Calculated properties

An O atom (bonded to 1 In, 2 Ga and 1 Zn; 2.78 Å from the defect) at an O vacancy holding one H (charge -1; as H on metal; the missing O was bonded to 2 Ga and 1 Zn; nearest metals Ga at 1.6 Å, Zn at 1.7 Å, Ga at 2.1 Å, Ga at 3.1 Å and Zn at 3.5 Å) in a-InGaZnO₄ (cooling rate 3 K/ps) was studied in HSE06 on r2SCAN geometries (remark: such values missed their lab check; a learned potential made the glass; it may ionize in a larger cell; metals trap two of the electrons, and in HSE06 such forms are almost never as stable as charge +1), where its ¹⁷O QCC (C_Q) equals 2.80 MHz.